First-principles data

## TiCu3Al2 (P63/mmc)
PET-OMAD-S (machine-learned potential) results
bulk modulus: 125 GPa

## Mg4La2IrCu (Amm2)
DFT-r2SCAN results
lattice constant a: 8.336 Å
lattice constant b: 4.296 Å
lattice constant c: 10.31 Å

## EuZn2 (Imma)
DFT-r2SCAN results
formation energy: -0.3 eV per atom

## rhombohedral vanadium sesquioxide, (11-20) surface, 7.2 Å slab
DFT-r2SCAN results
remark: doubtful: the cells may be in different spin or electronic states, so their differences needn't come from the stated change
density of states within about 0.2 eV of the Fermi level: 0.331 states/eV per atom
spin polarisation near the Fermi level: 61.82 %
largest spin moment on one atom: 1.644 μB

## Fe3Ir (R-3m), cobalt-for-iridium substitution (Co(Ir)), 1/8 substitution
DFT-PBEsol results
density of states within about 0.4 eV of the Fermi level: 0.877 states/eV per atom
spin polarisation near the Fermi level: -3.19 %
net spin moment of the cell: 68.24 μB
largest spin moment on one atom: 2.655 μB

## RbSrCl3 (Pnma), (001) surface, 3.8 Å slab
DFT-r2SCAN results
mean distance to the nearest neighbour: 2.862 Å
distance between the film's outermost nuclei: 2.123 Å
shortest distance between two atoms: 2.751 Å

## AgZnInSe3 (Cm)
DFT-HSE06 results
calculated smallest direct gap: 0.930 eV

## CdCrF6 (R-3), neutral cadmium antisite on the chromium site (Cd(Cr)), 32-atom supercell, elemental reference states
DFT-r2SCAN results
formation energy: 7.1 eV

## YAgSe2 (P-421m), Ba substituting for Y, 25% Ba
DFT-r2SCAN results
calculated widest gap near the Fermi level: 1.418 eV
calculated gap between filled and empty levels: 0.000 eV

## CsTbS2 (R-3m)
DFT-PBEsol results
volume: 28 Å³ per atom

## Sc2ZrO (Cmmm), (100) surface, 9.5 Å slab
r2SCAN+D3(BJ)-ATM results
density of states within about 0.2 eV of the Fermi level: 0.948 states/eV per atom

## BaAu2GeTe4 (I222), tin-for-germanium substitution (Sn(Ge)), 1/4 substitution
PET-OMAD-S (machine-learned potential) results
remark: doubtful: it relaxed to a cell whose proportions differ from the given one's by over 8%
substitution energy: -0.2 eV

## HgZn2Te3 (Cm)
DFT-r2SCAN results
lattice constant a: 16.47 Å
lattice constant b: 4.407 Å
lattice constant c: 10.56 Å

## FePd4 (I4/m), (110) surface, 4.3 Å slab
MEAM (force field) results
surface energy: 2.0 J/m²

## Hf3ZrCo4 (R-3m)
r2SCAN+rVV10 results
density of states within about 0.4 eV of the Fermi level: 0.467 states/eV per atom
spin polarisation near the Fermi level: 63.56 %
largest spin moment on one atom: 1.441 μB

## LaH2I (R-3m), isolated sheet, thickness 1 layer
SevenNet-0+D3(BJ) (machine-learned potential) results
cleavage energy: 0.2 J/m²